Calculated properties

Calculations on La5Ir2Sb (Fmmm, no. 69) with OFR2 yield a DOS within ~0.4 eV of EF of 0.931 states/eV per atom.
Calculations on a V5Mn6Ge(010) slab (Cmmm, no. 65) (18.1 Å film) with PET-OMat-S (machine-learned potential) yield a surface energy per unit area of 3.02 J/m².